PBEsol run on GaGeMn (P4/nmm) finished: largest spin polarisation along any direction of a current that phonons alone scatter = 0.00 %, size of the mean spin polarisation of a current that phonons alone scatter = 0.00 %, phonon-limited resistivity at 300 K along the best direction = 68.35 μΩ cm
PBEsol run on GdPb3 (Pm-3m) finished: largest spin polarisation along any direction of a current that phonons alone scatter = 0.00 %, size of the mean spin polarisation of a current that phonons alone scatter = 0.00 %
PBEsol run on L12 FePt3 finished: largest spin polarisation along any direction of a current that phonons alone scatter = 0.00 %, size of the mean spin polarisation of a current that phonons alone scatter = 0.00 %, phonon-limited resistivity at 300 K along the best direction = 19.45 μΩ cm
PBEsol run on B4Fe3 (Immm) finished: largest spin polarisation along any direction of a current that phonons alone scatter = 0.00 %, size of the mean spin polarisation of a current that phonons alone scatter = 0.00 %, phonon-limited resistivity at 300 K along the best direction = 22.63 μΩ cm
PBEsol run on MnPd6Sb (P4/mmm) finished: largest spin polarisation along any direction of a current that phonons alone scatter = 0.00 %, size of the mean spin polarisation of a current that phonons alone scatter = 0.00 %, phonon-limited resistivity at 300 K along the best direction = 25.28 μΩ cm
PBEsol run on Mn2Pd9Sc (P4/mmm) finished: largest spin polarisation along any direction of a current that phonons alone scatter = 0.00 %, size of the mean spin polarisation of a current that phonons alone scatter = 0.00 %, phonon-limited resistivity at 300 K along the best direction = 14.37 μΩ cm
PBEsol run on Al8CeFe4 (I4/mmm) finished: largest spin polarisation along any direction of a current that phonons alone scatter = 22 %, size of the mean spin polarisation of a current that phonons alone scatter = 0.00 %, phonon-limited resistivity at 300 K along the best direction = 30.98 μΩ cm